DFT results

hybrid DFT (HSE06) run on 4H-silicon carbide, silicon-site manganese (Mn_Si), 4H polytype, charge -2, spin 5/2, on the hexagonal site of Si, about C3v symmetry, nucleus: C with 4 Si at 1.87 to 1.91 Å, 4.79 Å from the atom with the most spin, mean of 3 alike finished: isotropic ¹³C hyperfine coupling a = 1.21 MHz, axial ¹³C hyperfine coupling b (A∥ = a + 2b) = 0.22 MHz, net spin on the atom (in its Voronoi cell) = 0.004 electrons, net s spin on the atom (in its PAW sphere) = 0.001 electrons, net p spin on the atom (in its PAW sphere) = 0.002 electrons
ωB97X-D3(BJ) run on gaseous TaClBr2⁻, quartet, anion of: dibromochlorotantalum finished: zero-point energy = 0.057 eV
rev-vdW-DF2 run on an adlayer of Me-amd on Ru(10-15), 1.69 nm² cell, Me-amd: N,N'-dimethylacetamidinate finished: work function (4.1 per nm²) = 2.44 eV, mean Bader charge per adsorbate (4.1 per nm²) = -0.53 e
LAK on r2SCAN geometries run on amorphous mixed oxide of indium, gallium and zinc in the atomic proportions 3:1:1, O atom (bonded to 2 In and 1 Ga at 1.81 to 2.17 Å), defect-free, quenched sample 4 (remark: such values missed their lab check; a learned potential made the glass; the sign means little, as η is near 1) finished: quadrupole coupling C_Q of ¹⁷O = 3.61 MHz
DFT (r2SCAN) run on a-InGaZnO₄ at a low density of 5.24 g/cm³, O atom (bonded to 1 In, 1 Ga and 1 Zn; 2.97 Å from the defect) at an O vacancy holding one H (charge +1; as H on metal; the missing O was bonded to 1 In and 2 Zn; nearest metals In at 1.9 Å, Zn at 2.2 Å, Zn at 2.3 Å, Zn at 3.3 Å and In at 4.1 Å) (remark: not checked against measurements; a learned potential made the glass; includes a lasting rearrangement of the glass; without the cell's charged background, about 0.2 eV higher per unit of positive charge; with the core hole its sign may differ) finished: initial-state O 1s binding-energy shift (relative to its element's mean in the defect-free film) = -0.17 eV, initial-state O 1s binding-energy shift (relative to the same atom without the defect) = 0.00 eV
DD-r2SCAN run on quartz (silica) (P3₂21), oxygen-site phosphorus (P_O), net spin 1 μB at charge +4 and 0 μB at charge +3, in a metastable form at charge +3 (remark: it has rearranged away from the named sites; one charge is never the lowest (negative U); a lower electronic state was found; an unsure charge correction) finished: transition level above valence band (+4/+3) = 5.05 eV, transition level below conduction band (+4/+3) = 5.53 eV
RPBE run on Ag(111)-supported Ru2 cluster, lowest form found, unreacted with the surface (remark: the same calculation in r2SCAN+rVV10 missed its lab check) finished: binding energy per atom against isolated adatoms (positive if bound) = 1.03 eV, energy to detach one atom as an isolated adatom = 2.05 eV, energy per atom relative to the bulk metal = 2.99 eV, binding energy per atom against free atoms (positive if bound) = 2.98 eV
r2SCAN on r2SCAN+rVV10 geometries run on hydroxylated m-HfO₂(-111) slab with 2.3 singly coordinated and 2.3 bridge-bonded OH groups per nm² of surface, surface O atom (bonded to 3 Hf, and to Hf of the adsorbate; 1.0 Å below the adsorbate-free surface's top heavy atom) beside the adsorbed product of the step (O)2Hf(NEtMe)2* + H2O → (O)2Hf(NEtMe)(OH)* + HNEtMe (earlier: Hf(NEtMe)4 binds at O-H and loses NEtMe as HNEtMe, then the grafted group loses NEtMe as HNEtMe to another O-H), coverage 0.76 per nm² (remark: the product may have lower forms) finished: Bader charge of O (ground state) = -1.36 e, Bader charge of O (with the core hole, counting its charge) = -0.83 e
HSE06 on r2SCAN+rVV10 geometries run on wurtzite-type AlN with magnesium substituted on 16.7% and tantalum on 8.33% of the cation sites, (0001) film at -2% biaxial strain, one quasi-random Al36Mg8Ta4N48 cell, uniform polarization reversal through the layered hexagonal structure (remark: not checked against measurements) finished: switching barrier = 474.6 meV per formula unit
r2SCAN+rVV10//rev-vdW-DF2 run on SiH₃OH* on Mo(321) (remark: the same calculation in rev-vdW-DF2 missed its lab check on binding energies; some starts fell apart, so it may be short-lived) finished: harmonic free energy of adsorption at 10 Pa (200 °C) = -1.42 eV, harmonic free energy of adsorption at 10 Pa (300 °C) = -1.14 eV, harmonic free energy of adsorption at 10 Pa (400 °C) = -0.87 eV
RPBE//rev-vdW-DF2 run on adlayer of C₆H₆ on the Si termination of Mo₃Si(110), 1.35 nm² cell (remark: not checked against measurements) finished: mean adsorption energy per adsorbate (negative if bound) (0.7 per nm²) = 0.25 eV, mean adsorption energy per adsorbate (negative if bound) (1.5 per nm²) = 0.25 eV, mean adsorption energy per adsorbate (negative if bound) (2.2 per nm²) = 0.29 eV, mean adsorption energy per adsorbate (negative if bound) (3.0 per nm²) = 0.29 eV
PBE0-D3(BJ)//ωB97X-D3(BJ) run on gas-phase ion-pair formation e⁻ + CoCp(C2H4) → CoCp⁻ + C2H4⁺ + e⁻ (remark: not checked against measurements; a structure keeps a stray imaginary mode) finished: thermochemical threshold energy at 0 K = 11.30 eV
LC-ωPBE-D3(BJ)/SMD//B3LYP-D4 with no outer waters and a literature proton hydration energy run on binding of HSO₄⁻ to [Ti(OH)₄(H₂O)₂] in water with uptake of one H⁺ to form [TiO(SO₄)(H₂O)₄] and H₂O, ligand, in any protonation state: sulfate (remark: not checked against measurements, and ωB97M-V/SMD's mean absolute error on binding constants is 8.1 log units) finished: log10 of the equilibrium constant at 25 °C = 10.7
hybrid DFT (HSE06) run on N on O's site in amorphous In-Ga-Zn oxide (In:Ga:Zn = 1:1:2), at an O site originally bonded to Zn at 1.97 Å, In at 2.12 Å, In at 2.17 Å, In at 2.30 Å (remark: a learned potential made the glass; not checked against measurements, and a related check on crystals missed; a single hole may be bound too weakly; one site in one model) finished: effective correlation energy U = -0.31 eV
r2SCAN+rVV10 run on fluorinated bixbyite In2O3(111), with 3.4 bridging F per nm², surface In atom (bonded to 5 O; 1.5 Å below the surface's top heavy atom; one of 6 alike) finished: shortest bond length In-O = 2.11 Å, longest bond length In-O = 2.25 Å
CCSD(T)//ωB97X-D3(BJ) run on dissociative attachment process e + SnH₂Cl₂ → Cl + SnH₂Cl⁻ in the gas phase (remark: not checked against measurements) finished: thermochemical threshold energy at 0 K = 1.32 eV
HISS run on O-vacancy defect near the interface of an amorphous Al₂O₃ film on amorphous InGaZn₄O₇, 0.1 Å into the amorphous Al2O3 from interface 1, at a site bonded to 2 Al + 2 Zn (remark: one site in one model; shallow levels aren't counted; a nearby site is lower; a lower state of another sort isn't counted; a lower structure may be missing) finished: stable charge with the Fermi level at the VBM of amorphous InGaZn4O7 = 2 e, stable charge with the Fermi level at the CBM of amorphous InGaZn4O7 = 0.00 e
r2SCAN+rVV10 with HSE06 band edges run on InSb (indium antimonide), indium-site zinc (Zn_In), with the pure elements as reservoirs (remark: an unsure finite-size correction; not checked against measurements) finished: formation energy with Fermi level in mid gap = 0.55 eV, most stable charge with Fermi level in mid gap = -1 e
DD-PBE0 on r2SCAN+rVV10 geometries run on Ti-site co-substituted SrTiO₃ perovskite (1 In + 1 Ta, 4-f.u. cell), lowest arrangement found, stress-free, space group P1 (remark: not checked against measurements) finished: calculated band gap = 4.2 eV
r2SCAN+rVV10//rev-vdW-DF2 run on SiH₃I* on Si-terminated TaSi₂(10-12) (remark: the same calculation in rev-vdW-DF2 missed its lab check on binding energies) finished: harmonic free energy of adsorption at 10 Pa (200 °C) = 0.72 eV, harmonic free energy of adsorption at 10 Pa (300 °C) = 0.94 eV, harmonic free energy of adsorption at 10 Pa (400 °C) = 1.17 eV
LAK on r2SCAN geometries run on amorphous mixed oxide of indium, gallium and zinc in the atomic proportions 5:1:3, In atom (neighbours O at 2.03, 2.12, 2.20, 2.22 and 2.25 Å; nearest metal Zn at 3.14 Å; 2.03 Å from the defect) at an O vacancy holding one H (charge 0; as H on metal; the missing O was bonded to 2 In, 1 Ga and 1 Zn; nearest metals In at 2.0 Å, In at 2.0 Å, In at 2.6 Å, In at 3.3 Å and Ga at 3.5 Å) (remark: not checked against measurements; a learned potential made the glass; the structure isn't a minimum in HSE06; it may ionize in a larger cell; the isotropic part lacks core polarization; this form is never the stable one in HSE06) finished: isotropic ¹¹⁵In hyperfine coupling = 914 MHz, principal ¹¹⁵In hyperfine value (smallest in size) = 875 MHz, principal ¹¹⁵In hyperfine value (middle in size) = 878 MHz, principal ¹¹⁵In hyperfine value (largest in size) = 989 MHz
RPA@PBEsol//r2SCAN+rVV10 run on SiMe3(NMe2) adsorbed on amorphous Al2O3 with 7.2 OH per nm², coverage 0.90 per nm², intact (remark: not checked against measurements; one small patch, and a learned potential made the glass; the surface is metastable, as it has a lower form) finished: adsorption energy (negative if bound) = -0.85 eV
r2SCAN-D4/SMD//B3LYP-D4 run on SiH₂F(GeH₃) + H₂O → SiH₂F(OH) + GeH₄ (in water), undissociated molecules at 1 mol/L in pure water, no explicit solvent (remark: checked against only a few measurements) finished: Gibbs energy of reaction at 25 °C = -101.1 kJ/mol
HSE06 on r2SCAN+rVV10 geometries run on tetragonal (P42/nmc) HfO2 with Cd on 6.25% of the cation sites and compensating vacancies on 3.12% of the O sites, stress-free, one quasi-random Hf30Cd2O62 cell (remark: not checked against measurements; the tetragonal cell is distorted, and is tetragonal only on average) finished: calculated band gap (counting any defect levels) = 5.2 eV